crystal & space group & functional & remark & formation energy from the elements [eV/atom] \\
\hline
YPtMg & P-62m & LAK & doubtful: it includes the strain energy of another functional's geometry & -1.04 \\